Computed values

Calculations on KNaTaNbO6 (Pmm2) with MACE-MPA-0 (machine-learned potential) (remark: doubtful: the cell and its end members may not have kept one structure) yield an energy of mixing from K2TaNbO6 and Na2TaNbO6 in the P4mm structure of 1.777 meV/atom.